the study of adsorption in HSE06+D4 (starting from r2SCAN+rVV10's structures) run on Cu2GeTeS2 in Imm2, (010) surface (remark: at this coverage) finished: energy of adsorption of hydrogen from D4-corrected HSE06 = 0.61 eV
HSE06 run on SrLaMnTaO₆ in P2₁ finished: calculated E_g = 4.0 eV
r2SCAN run on Ni3CuO in Pm-3m (remark: with most of the surface rearranged) finished: elongation of the Wulff shape = 1, flatness of the Wulff polyhedron = 1, weighted surface energy of the Wulff shape = 1.213 J/m^2, formation energy ΔE_f for a 5 nm crystallite = -0.054 eV per atom
RPBE run on TaPd₆Ag in P4/mmm, (112) face finished: DFT-RPBE adsorption energy E_ads of H = -0.50 eV